We ran HSE03 on Ge3 N2 P2 (P2<sub>1</sub>/m) and found that its theoretical bandgap energy is 0.75 eV.

When GeSiO4 (F-43m) is calculated with PBEsol, the theoretical bandgap energy is 4.27 eV.

When germanium difluoride (Pnma) (biaxially strained by -1.5% in the (001) plane) is calculated with LDA, the theoretical bandgap energy is 4.01 eV.

We ran PBEsol on In1 N2 Sc1 (R-3m) (uniaxially strained by +3% along [0001]) and found that its theoretical bandgap energy is 1.60 eV.